Formula	Symmetry	Case	Theory	Remark	Substitutional energy [eV]
Y$_5$Te	P4/mmm	P at the Te position, on 1 of 4 sublattice sites	OFR2	-	0.3
Sc$_3$Fe$_8$Ga	Cm	Pt at the Fe position (site 1 of 4), on 1 of 24 sublattice sites	GAM	doubtful: it includes the strain energy of another functional's geometry	-1.3
Y$_3$AlN	Pm$\bar{3}$m	Sn at the Al position, on 1 of 8 sublattice sites	OFR2	doubtful: it includes the strain energy of another functional's geometry	-0.9
LaAg$_3$Al$_2$	P6/mmm	In at the Al position, on 1 of 12 sublattice sites	r2SCAN+D3(BJ)	-	0.2
beta-ZnP$_2$	-	Bi at the P position (site 1 of 4), on 1 of 32 sublattice sites	PET-OMat-S (machine-learned potential)	-	1.8
MgSe	P42/mnm	P substituting for Se, 1 in 16	optB88-vdW	doubtful: it includes the strain energy of another functional's geometry	2.8
MgLaPt$_2$Al$_2$	P$\bar{3}$m1	Cd at the Mg position, on 1 of 6 sublattice sites	r2SCAN meta-GGA	-	0.6
vacancy-ordered double perovskite Rb$_2$HfCl$_6$	Fm$\bar{3}$m	Te at the Hf position, on 1 of 4 sublattice sites	BLYP	doubtful: it includes the strain energy of another functional's geometry	7.5
Hf2InN	R-3m	P substituting for N, 1 in 7	MACE-MPA-0 (machine-learned potential)	-	2.1
pyrite-type MgO$_2$	-	Al at the Mg position, on 1 of 16 sublattice sites	AM05	doubtful: it includes the strain energy of another functional's geometry	1.2
MgY$_3$Cu$_8$	Cm	Au at the Cu position (site 3 of 4), on 1 of 24 sublattice sites	GGA-PBEsol	-	-0.9
CaCu$_2$O$_3$	Pmmn	Ga at the Cu position, on 1 of 16 sublattice sites	GGA-PBEsol	doubtful	-2.1
ordered In$_{0.5}$Ga$_{0.5}$P$_{0.75}$Sb$_{0.25}$	Pm	Se at the Sb position, on 1 of 4 sublattice sites	GGA-PBEsol	doubtful	-1.3
Ta$_5$NbAs$_3$P$_3$	P3m1	C at the P position (site 1 of 3), on 1 of 9 sublattice sites	HSE06 hybrid DFT	-	2.5
Nb$_2$Si$_3$C$_5$	P3m1	N at the C position (site 3 of 5), on 1 of 20 sublattice sites	PET-MAD-S 1.6 (machine-learned potential)	-	-2.0
BaZnGa	P6$_3$/mmc	Cs at the Ba position, on 1 of 8 sublattice sites	r2SCAN+D4	-	1.8